When Al$_4$GaP$_5$ (space group I-4m2, tetragonal) (in the unit cell of GaAl$_4$As$_5$) is calculated with SCAN, the directionally averaged hole effective mass (harmonic mean) is 0.305 mₑ.